First-principles data

We ran r²SCAN + Boltzmann transport on hcp Ru(11-20) with 3.8 O atoms per nm², deposited at random and annealed (mean of 2 samples, 80 Å² surface cell) (remark: this method missed its lab check) and found that its diffuse scattering fraction 1 - p (0 for specular scattering) is 0.726, its current-direction-averaged slope of film resistivity versus inverse thickness per surface, thick-film limit is 5.59 μΩ cm nm, its one surface's contribution to (ρ − ρ_0)d in a thick film with current along [0001] is 3.10 μΩ cm nm and its one surface's contribution to (ρ − ρ_0)d in a thick film with current along [1-100] is 8.08 μΩ cm nm.

When bcc Mo(211) slab with one F adsorbate atom per surface supercell (146 Å² surface cell) is calculated with r²SCAN + Boltzmann transport (remark: this method missed its lab check), the diffuse scattering fraction 1 - p (0 for specular scattering) is 0.468, the current-direction-averaged slope of film resistivity versus inverse thickness per surface, thick-film limit is 5.37 μΩ cm nm, the one surface's contribution to (ρ − ρ_0)d in a thick film with current along [1-1-1] is 4.54 μΩ cm nm, the one surface's contribution to (ρ − ρ_0)d in a thick film with current along [01-1] is 6.20 μΩ cm nm, the σ_diff per defect is 12.4 Å² and the defect-induced increase in the resistivity-thickness product, scaled to a defect density of 1 nm⁻² is 1.42 μΩ cm nm.